When LiTlZrF6 (space group P312, trigonal) is calculated with DFT-PBEsol, the cell volume per atom is 17 Å³ per atom.
When chalcopyrite LiInSe2 (space group I-42d) is calculated with CAM-B3LYP+SOC, the calculated minimum direct band gap is 4.936 eV. In experiments on LiInSe2 (Pna21), the band gap is 2.86 eV.